Within HSE06 hybrid DFT, neutral antisite Zn on the Mg sublattice ($\mathrm{Zn_{Mg}}$) (site 1 of 2) in Mg$_{2}$CdZn$_{5}$O$_{8}$ [P3m1, #156] (periodic cell with 48 atoms) is found to have an average outward displacement of the defect's nearest neighbors of 0.013 Å and a largest displacement of a host atom of 0.017 Å.